Computed values

an O vacancy with added H near the interface of amorphous ZrO2 on amorphous Al2O3, 0.6 Å into the amorphous ZrO2 from interface 1 by TASK (remark: one site in one model; the passivant doesn't stay bonded at the defect; a nearby site is lower; a lower state of another sort isn't counted; includes a wider rearrangement of the stack; its depth differs with its charge; the same calculation in HSE06 missed its lab check) → +3/+1 CTL referenced to the VBM of amorphous ZrO$_{2}$ 2.26 eV